With r²SCAN, we obtain for La4IrO7 (C2/m) (-3% uniaxial strain along [010]) an average DOS within approximately ±0.4 eV of the Fermi level of 0.131 states/eV per atom, a strain-induced change in total energy of 11.43 meV per atom and a σ (uniaxial, tension positive) of -7.888 GPa.
Calculations on O₈U₃ (Cmmm) (relaxed from Cmmm) with rVV10+U (remark: doubtful) yield an average DOS within approximately ±0.4 eV of the Fermi level of 0.794 states/eV per atom and a spin polarisation near the Fermi level of 22.74 %.
Calculations on Al₆CuRu₂ (C2/m) (Immm-ordered) with OFR2 yield an average DOS within approximately ±0.4 eV of the Fermi level of 0.479 states/eV per atom.
With r2SCAN+rVV10, we obtain for PtSe₈Sn₂V (P3m1) (+1.6% uniaxial deformation along [0001], cell otherwise fixed) an average DOS within approximately ±0.4 eV of the Fermi level of 0.280 states/eV per atom, a spin polarisation near the Fermi level of 68.29 % and a largest local spin magnetic moment μ_spin of 1.678 μ_B.